Calculated properties

Task: estimate the r2SCAN result for an O atom (bonded to 2 Ga and 1 Zn; 3.00 Å from the defect) at an O vacancy (charge +2; the missing O was bonded to 1 In, 1 Ga and 1 Zn; nearest metals Zn at 2.1 Å, In at 2.5 Å, Ga at 3.0 Å, Ga at 3.1 Å and Ga at 3.5 Å) in a-InGaZnO4 model prepared by cooling at 270 K/ps (remark: not checked against measurements; a learned potential made the glass; without the cell's charged background, about 0.2 eV higher per unit of positive charge; with the core hole its sign may differ).
Answer: initial-state contribution to the O 1s binding energy shift from the average over O atoms in the defect-free film 0.48 eV and O 1s binding energy shift without final-state effects, relative to the same atom in the absence of the defect 0.74 eV

Q: What does HSE06-D3(BJ)//r2SCAN+rVV10 give for the reaction O-H* + Hf(NMe2)4 → O-Hf(NMe2)3* + HNMe2 (Hf(NMe2)4 = tetrakis(dimethylamido)hafnium) at a full inhibitor layer of benzenethiol (bound by PhSH + OH* → C6H5S* + H2O; 4.2 per nm²) on a-HfO2 (6.7 OH/nm²) (in-plane cell area 1.19 nm²) (remark: not checked against measurements; a surface atom is drawn up, over an unknown barrier; one patch of a glass that a learned potential made; other bonds change too)?
A: The reaction energy between isolated reactants and isolated products is 0.80 eV.